{"compound": "reaction MoOCl4(g) + 2 HCHO(g) → Mo(s) + CO2(g) + CO(g) + 4 HCl(g)", "method": "optB88-vdW//rev-vdW-DF2", "remark": "this method missed its lab check, putting depositions too far uphill", "ΔE_elec of reaction [eV]": 1.13, "Gibbs free energy of reaction at 200 °C and 1 bar partial pressure of each gas [eV]": -0.97, "Gibbs free energy of reaction at 300 °C and 1 bar partial pressure of each gas [eV]": -1.35, "Gibbs free energy of reaction at 400 °C and 1 bar partial pressure of each gas [eV]": -1.73}